TiTa₃Fe₄ (P4/mmm, #123) | r2SCAN meta-GGA | Ti local moment -0.67 Bohr magnetons
BaYbCdSb2 (Cmc21) | r2SCAN+rVV10 | ε_1 at 633 nm 15 | imaginary part of the dielectric constant at a wavelength of 633 nm 5.3
MgHfIrCu (F4̄3m, #216) | r2SCAN meta-GGA | σ_abs/V for a small spherical nanoparticle in water at λ = 400–700 nm 17 μm²/μm³ | σ_abs/V for a small spherical nanoparticle in water at λ = 700–1350 nm 7.2 μm²/μm³
PdNTe (P2₁/c, #14) | r2SCAN+rVV10 | mean Pd Bader volume 17.1 Å^3 | mean N Bader volume 18.8 Å^3 | mean Te Bader volume 30.8 Å^3
Ba₁₀Sb₄O₃ (I4/mmm, #139) | r2SCAN+rVV10 | ε_1 at 633 nm 8.0 | imaginary part of the dielectric constant at a wavelength of 633 nm 2.3
SrTiPd₂ (P4/mmm, #123) | r2SCAN meta-GGA | hyperbolic bandwidth 0.00 eV | mean ε2 over 800–2500 nm (interband only, no Drude term) 34
Sr2Cu3 (Cmcm) | r2SCAN meta-GGA | resistivity–mean free path product along the worst axis 24.3 ×10⁻¹⁶ Ω m²
Sc3Cu2Zn9 (Immm) | r2SCAN meta-GGA | elastic constant C11 179 GPa | elastic constant C12 74.6 GPa | elastic constant C13 54.5 GPa | elastic constant C22 120 GPa | elastic constant C23 97.0 GPa | elastic constant C33 125 GPa
PdTcI₆ (C2/m, #12) | r2SCAN+rVV10 | d_NN(Pd–I) 2.64 Å | d_NN(Tc–I) 2.70 Å
BaPaZnP₃ (P2₁/m, #11) | r2SCAN+rVV10 | E_above_hull 29 meV/atom | energy of cohesion 4.66 eV atom⁻¹ | volumetric mass density 5.65 g/cm^3 | formation enthalpy with spin-orbit coupling -1.098 eV atom⁻¹
Nb₂CrMn₅B₂ (P4/mbm, #127) | r2SCAN meta-GGA | mean Nb Bader volume 13.5 Å^3 | mean Cr Bader volume 12.3 Å^3 | mean Mn Bader volume 11.7 Å^3 | mean B Bader volume 9.8 Å^3
Ba2RhOF6 (Cc) | r2SCAN meta-GGA | mean Ba Bader volume 23.0 Å^3 | mean Rh Bader volume 10.8 Å^3 | mean O Bader volume 12.0 Å^3 | mean F Bader volume 14.2 Å^3